First-principles data

With r2SCAN, from the optical spectrum, we obtain for the tungsten beryllium boride WBeB in P-6m2, #187 a ħω_p (Drude) of 6.68 eV.

With r2SCAN, from the optical spectrum, we obtain for ZrTiN2 in R-3m a ħω_p (Drude) of 7.48 eV.

With PBEsol, from the optical spectrum, we obtain for LiMg<sub>4</sub>Sn<sub>2</sub> intermetallic in P4/mmm, #123 (wavelength: 250, thickness: 10) a ħω_p (Drude) of 4.79 eV.

With PBE, from the optical spectrum, we obtain for Na4SnSb3 in Pmm2 (wavelength: 633, thickness: 10) a ħω_p (Drude) of 2.98 eV.